DFT results

[ωB97X-D3(BJ)] the gas-phase oxidative addition RhH(PF3)3 + Si2H6 → RhH(SiH3)2(PF3)3: atomic charge of Rh in the first reactant from Hirshfeld population analysis = -0.06 e, interatomic distance of the second reactant's Si–Si bond involved in the reaction = 2.33 Å, second-reactant Si–Si Mayer bond order for the bond that reacts = 0.95, Hirshfeld partial charge on Si at the reaction site of the second reactant = 0.2 e
[ωB97X-D3(BJ)] the gas-phase oxidative addition Rh(Me-amd)(CO)2 + CH4 → RhH(Me-amd)(CH3)(CO)2, Me-amd: N,N'-dimethylacetamidinate: atomic charge of Rh in the first reactant from Hirshfeld population analysis = 0.22 e, C–H bond length (reacting bond, second reactant) = 1.10 Å, C-H Mayer BO (reacting bond, reactant 2) = 1.00, C Hirshfeld charge (reactant 2) = -0.17 e
[ωB97X-D3(BJ)] formation of RhHClF(PF3) from RhCl(PF3) and HF by gas-phase oxidative addition: atomic charge of Rh in the first reactant from Hirshfeld population analysis = 0.35 e, F–H bond length (reacting bond, second reactant) = 0.93 Å, F-H Mayer BO (reacting bond, reactant 2) = 0.97, F Hirshfeld charge (reactant 2) = -0.22 e